Simulation summary

We ran RPBE on hexagonal SrIn2As2 (space group P63/mmc, no. 194) and found that its energy of formation is -0.59 eV per atom.